compound	symmetry	case	method	remark	result
Dy2S3	R-3c	-	an independent-particle absorption spectrum (r2SCAN, shifted to G0W0's gap)	4f levels left out	calculated absorption onset offset E_onset − E_g 0.24 eV; birefringence value (Δn) at λ = 589 nm 0.036; index of refraction at 589 nm 2.35
Lu2HgS4	Fd-3m	gap: HSE06, wavelength: 589, thickness: 500	r2SCAN with independent particles and HSE06's gap, where absorption reaches 1 per μm	-	optical absorption edge taken at α = 1 μm⁻¹ 1.25 eV